crystal & symmetry & case & theory & remark & result \\
\hline
Pd$_{6}$P & P2$_{1}$/c, No. 14 & - & RPBE//rev-vdW-DF2 & not checked against measurements; counts from a falsely ferromagnetic state of an element & ΔE$_{f}$ (from solid Pd and black phosphorus) -0.3 eV per atom \\
unsupported (112) nanosheet comprising 12 cationic layers of t-ZrO$_{2}$ (P42/nmc) & - & indexed on a 3.6 × 3.6 × 5.2 Å cell, bare & r2SCAN+rVV10 & not checked against measurements & surface excess stress parallel to the cell edge of length 5.08 Å (positive values indicate tension) -2.19 N/m; surface stress f$_{⊥}$ (perpendicular to the 5.08 Å cell edge, positive for tension) 5.41 N/m; absolute value of the shear surface stress τ$_{xy}$ with x parallel to the 5.08 Å lattice vector 0.03 N/m \\
hydroxylated wurtzite ZnO(0001) surface with a bridging OH density of 5.6 nm⁻² & - & reaction O-H* + SiH2Cl2 → O-SiH2Cl* + HCl (first ligand exchange), 1.08 nm² cell & rev-vdW-DF2//r2SCAN+rVV10 & r2SCAN+rVV10 missed its lab check on barriers; the polar slab has an unscreened field; the products lie above the transition state; the saddle covers only part of the step & apparent barrier referenced to separated reactants -1.00 eV \\
La-doped wurtzite Al$_{0.83}$Sc$_{0.17}$N with La on 2.08% of cation sites & - & stress-free, one quasi-random Al39Sc8LaN48 cell & r2SCAN+rVV10 & - & ε$_{11}$^S (static, ⊥ c) 9.06; static dielectric constant along c at fixed strain 11.33 \\
Y adatom on Al/Y-terminated D019 Al3Y(10-10) & - & ideal cut, lowest-energy termination & DFT-r2SCAN & not checked against measurements; uses lower magnetic states in which it wasn't relaxed & effective energy of formation at 300 °C with respect to the bulk stoichiometric crystal 1.71 eV \\
the reaction CH2C(C)C(C)CH2O* → CH2C(C)C(C)CH2* + O* on Ru(0001) precovered with 11.8 O per nm² & - & 1.02 nm² cell & RPBE//rev-vdW-DF2 & - & energy barrier for the surface reaction from the adsorbed initial state 0.67 eV; reverse activation energy relative to the separately adsorbed products 1.85 eV; transition-state energy relative to that on the clean surface, both referenced to the gas phase 3.64 eV \\
low-density a-InGaZnO$_{4}$ model with ρ = 5.53 g·cm⁻³ & - & O atom (bonded to 2 Ga and 1 Zn; 3.66 Å from the defect) at an O vacancy holding one H (charge -1; as H on metal; the missing O was bonded to 1 Ga and 3 Zn; nearest metals Zn at 2.0 Å, Ga at 2.2 Å, Zn at 2.5 Å, Zn at 2.5 Å and Zn at 2.7 Å) & DFT-r2SCAN & not checked against measurements; a learned potential made the glass; it may ionize in a larger cell; metals trap two of the electrons, and in HSE06 such forms are almost never as stable as charge +1; without the cell's charged background, about 0.2 eV higher per unit of positive charge; with the core hole its sign may differ & O 1s binding energy shift in the initial-state approximation, relative to the O mean in the pristine film 0.46 eV; O 1s binding energy shift without final-state effects, relative to the same atom in the absence of the defect 0.33 eV \\
ScAl$_{7}$N$_{8}$ & Cm, No. 8 & C$_{Al}$ defect, an ordered alloy, on the 2a site with 4 N neighbours at a mean 1.91 Å & DD-RSH-CAM & a charge may not be stable; this method missed its lab check & lowest stable net charge -3 e \\
gas-phase dissociative ionization e⁻ + WCl5(OMe2) → WCl4(OMe2)⁺ + Cl + 2 e⁻ & - & - & r2SCAN-D4//ωB97X-D3(BJ) & not checked against measurements & thermochemical reaction threshold ΔE(0 K) 10.19 eV \\
gaseous AlH⁻ & - & doublet, anion of: aluminium monohydride & ωB97X-D3(BJ) & more diffuse functions might bind the anion more & net Hirshfeld charge on the Al atom -0.71 e; net Hirshfeld charge on the H atom -0.29 e; integrated spin density on the Al atom (Hirshfeld partitioning) 0.96; integrated spin density on the H atom (Hirshfeld partitioning) 0.04 \\
otherwise clean Si(001) 2×1 surface with one Ge atom in the nearest equivalent outermost-layer site not bonded to the site & - & reaction PH2* → PH* + H* (decomposition of an adsorbed fragment; the group's H moves to a surface Si atom that is two bonds from its site, and its P atom bonds to a surface Ge atom that is two bonds from its site) at the two atoms of one dimer (Si-PH2 and Si-H), 2.36 nm² cell & HSE06-D3(BJ)//r2SCAN+rVV10 & not checked against measurements; a bare dimer is flat rather than buckled in some state; its electronic state is in doubt & reaction energy 0.06 eV \\
Si(111) terminated with 1 ML H (one per top Si atom) and loaded with 5.2 HCl/nm² & - & 1.15 nm² cell & HSE06//r2SCAN+rVV10 & a rebuilt layer, which a real surface needn't reach; r2SCAN+rVV10 missed its lab check on level shifts & highest occupied state of the slab relative to the vacuum level -5.90 eV; LUMO level of the slab relative to vacuum -4.03 eV \\
added Si atom in a-WN & - & relaxed from the largest voids, mean over sites & PBEsol on r2SCAN geometries & the same calculation in r2SCAN missed its lab check; a learned potential made the glass; single hops understate the barrier to diffusion & activation energy of the lowest-barrier elementary jump 1.67 eV; E$_{sol}$ at the TS of the minimum-barrier hop (vs. bulk Si) 1.26 eV \\
a-Al$_{2}$O$_{3}$ with a surface OH coverage of 7.2 per nm² & - & reaction O-H* + HfCl4 → O-HfCl3* + HCl at a full inhibitor layer of butylphosphonic acid (bound by BuPO3H2 + OH* → PC4H10O3* + H2O; 5.4 per nm²), less one molecule per cell,, 1.11 nm² cell & ωB97M-V//r2SCAN+rVV10 & not checked against measurements; from a constrained structure, not a true saddle; one patch of a glass that a learned potential made; the products lie above the transition state; the reference layer relaxed to a lower form; the slab has a lower form; the top may be a constrained point on the way into the layer & transition-state energy referenced to the reactants at infinite separation -0.34 eV; increase in TS energy caused by the inhibitor, relative to the uninhibited surface, each at its best site 1.57 eV \\
a-InGaZnO (In:Ga:Zn = 1:3:2) & - & O atom (bonded to 1 Ga and 2 Zn at 1.85 to 1.93 Å), defect-free, quenched sample 2 & r2SCAN with semicore states & such values missed their lab check; a learned potential made the glass & C_Q(¹⁷O) 4.13 MHz \\
Mg and Si co-doped wurtzite GaN (16.7% and 16.7% of cation sites, respectively) & - & (0001) film at 0% biaxial strain, one quasi-random Ga32Mg8Si8N48 cell & r2SCAN+rVV10 & - & (Z*$_{11}$ + Z*$_{22}$)/2 of N, mean, with axis 3 along c -2.59 e; average Born effective charge of N, ∥ c -2.71 e \\
clean monoclinic HfO$_{2}$($\bar{1}$11) slab & - & O atom (in HO2; bonded to H and O, and to Hf of the surface) of reacted H2O2 (split into HO2 (on Hf) and H (on O)), coverage 0.76 per nm² & r2SCAN ΔSCF on r2SCAN+rVV10 geometries & its lab check passed, but had no case like this; other products may be lower & ΔBE_initial(O 1s) vs. substrate peak 2.50 eV \\
cyclo[CH2CH2CH2CH2CH2CH2] adsorbed on Mo/N-terminated β-Mo2N(001) & - & - & rev-vdW-DF2 & this method missed its lab check on binding energies & G$_{ads}$ (harmonic), 10 Pa, 200 °C 0.41 eV; G$_{ads}$ (harmonic), 10 Pa, 300 °C 0.64 eV; G$_{ads}$ (harmonic), 10 Pa, 400 °C 0.86 eV \\
anatase TiO2 & I41/amd & vacancy of Ti, in its lowest form at each charge & DFT-HSE06 & a doubtful state; the supercell may bias an open shell's anisotropy; not checked against measurements & rate of change of formation energy with (001) in-plane biaxial tensile strain at charge 0 -49 meV/%; lowest slope of formation energy vs. tensile strain among defect orientations, uniaxial stress along [100], charge 0 -31 meV/%; strain derivative of the defect formation energy for uniaxial stress along [100] (tensile strain positive), charge state 0, maximum over defect orientations -8 meV/% \\
aqueous cleavage of the Si-O bond of Si(OSi(OH)3)(OH)2-OSi(OH)3 (a cluster model of SiO2) by HF with H3O⁺ & - & 3 further explicit waters, etchant at 1 mol/L, its parts already together, associative path & LC-ωPBE-D3(BJ)/SMD//B3LYP-D4 & this method missed its lab check & ΔG‡(25 °C, largest rise from reactants or any earlier minimum) 58.7 kJ/mol; log10 of the pseudo-first-order Eyring rate constant per bond in s⁻¹ at 25 °C and 1 mol/L preassociated etchant 2.5 \\
TaSi$_{2}$ & P6$_{2}$22, No. 180 & F at a vacancy trap on the Ta sublattice & RPBE on rescaled r2SCAN geometries & not checked against measurements & log₁₀ c$_{v}$ for 50% F trapping at 100 °C (c$_{v}$ in vacancies per host atom) -32.8; log₁₀ c$_{v}$ for 50% F trapping at 400 °C (c$_{v}$ in vacancies per host atom) -18.5; log₁₀ c$_{v}$ for 50% F trapping at 800 °C (c$_{v}$ in vacancies per host atom) -11.9 \\
adsorbed CH$_{2}$CCH$_{2}$ on Si-terminated NiSi$_{2}$(111) & - & - & optB88-vdW//rev-vdW-DF2 & the same calculation in rev-vdW-DF2 missed its lab check & adsorption energy E$_{ads}$ (negative = bound) -1.99 eV; ΔE$_{form}$ (ref. CH$_{4}$(g) and H$_{2}$(g)) 2.66 eV \\
clean (0001) facet of Co & - & reaction [C2H3O2]* + MoO2Cl2 → Cl* + [C2H3O2]MoO2Cl* at a full inhibitor layer of acetic acid (bound by AcOH → C2H3O2* + ½ H2; 6.8 per nm²), less one molecule per cell,, 1.47 nm² cell & optB88-vdW//r2SCAN+rVV10 & not checked against measurements; a lower path may exist; the top may be a constrained point on the way into the layer & transition-state energy referenced to the reactants at infinite separation -0.86 eV \\
β-Si$_{3}$N$_{4}$(0001) surface with 6.0 NH$_{2}$/nm² and 6.0 NH/nm² & - & recoil ejection of H from the surface, kick along the outward normal to the H atom, which has 1 H-N bond to the surface and is outermost, 1.50 nm² cell at 0 K, one trajectory after a recoil of 5.363 eV & r2SCAN molecular dynamics & - & out-of-plane kinetic energy of the hydrogen atom at 1.82 fs 3.21 eV; out-of-plane kinetic energy of the hydrogen atom at 4.51 fs 1.03 eV; out-of-plane kinetic energy of the hydrogen atom at 8.9 fs 0.42 eV; out-of-plane kinetic energy of the hydrogen atom at 15.69 fs 0.28 eV; out-of-plane kinetic energy of the hydrogen atom at 23.26 fs 0.24 eV \\
a shorted capacitor of polar (Pca21) Hf0.5Zr0.5O2 (001) between RhAl(110) electrodes & - & 8 cation planes thick, ordered alloy, CsCl-type RhAl strained to fit the film, abrupt single-domain model, polarization counted from cubic fluorite, polarized from bottom to top, with one O moved from the film's outermost layer into the electrode at the bottom interface, one per 79 Å², neutral cell, planes counted from the interface that the polarization points away from & r2SCAN+rVV10 & not checked against measurements; an electrode reconstructed & layer-resolved out-of-plane cation–anion polar shift (cation layer 2) 0.31 angstrom; layer-resolved out-of-plane cation–anion polar shift (cation layer 3) 0.32 angstrom; layer-resolved out-of-plane cation–anion polar shift (cation layer 4) 0.33 angstrom; layer-resolved out-of-plane cation–anion polar shift (cation layer 5) 0.33 angstrom; layer-resolved out-of-plane cation–anion polar shift (cation layer 6) 0.34 angstrom; layer-resolved out-of-plane cation–anion polar shift (cation layer 7) 0.35 angstrom \\
atomic F on the Al/Ni-terminated NiAl(110) surface & - & 1.4 F atoms/nm², most stable site & rev-vdW-DF2 & has an imaginary mode, so a lower structure may lie near & vertical offset of F above the highest atoms of the clean substrate 1.94 angstrom; F–Al nearest-neighbour distance 1.70 angstrom; Bader charge of the fluorine atom -0.86 e \\
Q³ α-cristobalite SiO$_{2}$(101) surface (4.9 SiOH nm⁻²) & - & band of the Si-O stretch of OH bonded to Si (mixed with the motion of the slab's own bonds; bend of OH bonded to Si; the higher in wavenumber of 2 such; one mode per cell) at the reacting site after the step O-H* + HfCl4 → O-HfCl3* + HCl, 1.6 nm² cell & DFT-PBEsol & not checked against measurements; the product may have lower forms; rough, from few k-points & infrared band strength per cell, summed over the two in-plane axes 35 km/mol \\
gas-phase reaction MoCpEt(CO)3 → MoEt(CO)3 + Cp & - & - & CCSD(T)//PBE0-D3(BJ) & not checked against measurements & bond dissociation enthalpy, ΔH_298 406.4 kJ/mol \\
reaction Rh(CH3C(O)CHC(CH2)O)(acac)2* → Rh(acac)2* + CH3C(O)CHC(CH2)O* on Rh(111) precovered with 15.9 Si per nm² & - & 1.57 nm² cell, acac: acetylacetonate & RPBE//rev-vdW-DF2 & the saddle has no imaginary mode on a rigid slab; the saddle is mainly another motion than the bond's breaking; it binds differently on the clean surface; the clean surface's cell may differ in width & transition-state energy relative to that on the clean surface, both referenced to the gas phase -0.97 eV \\
bare bixbyite In2O3(111) & - & ligand transfer O* + TiF4 → O-TiF3* + F*, which hands F to a top In atom (originally bonded to 5 O), 1.78 nm² cell & transition-state theory on HSE06-D3(BJ)//r2SCAN+rVV10 & not checked against measurements; a higher saddle may lie on the way; the ligand ends on another atom & lg(k/s⁻¹) at 150 °C, reactant already adsorbed 7.5; lg(k/s⁻¹) at 250 °C, reactant already adsorbed 8.7; lg(k/s⁻¹) at 350 °C, reactant already adsorbed 9.5 \\
P21/c HfO$_{2}$ with 6.25% of the cations replaced by Al and 6.25% by V & - & stress-free, one quasi-random Hf28Al2V2O64 cell & r2SCAN+rVV10 & - & ECN of Al 4.8; mean bond distance of Al to its bonded neighbours 1.882 angstrom; ECN of Hf 6.5; mean bond distance of Hf to its bonded neighbours 2.114 angstrom; ECN of V 4.5; mean bond distance of V to its bonded neighbours 1.821 angstrom \\
wurtzite Al0.75Sc0.25N with Ga on 8.33% of the cation sites & - & (0001) film at +2% biaxial strain, one quasi-random Al32Sc12Ga4N48 cell, single domain & DFT (LDA) & not checked against measurements & second-order elastic constant C11 305 GPa; second-order elastic constant C12 139 GPa; second-order elastic constant C13 131 GPa; second-order elastic constant C33 188 GPa; second-order elastic constant C44 112 GPa \\